According to DFT (r2SCAN), Ge₃HfO₈ in Cmmm, No. 65 has a calculated widest gap near the Fermi level of 2.637 eV and a calculated gap between filled and empty levels of 2.637 eV.
According to MS2, TiSiO4 in F-43m has a calculated widest gap near the Fermi level of 4.489 eV and a calculated gap between filled and empty levels of 4.489 eV.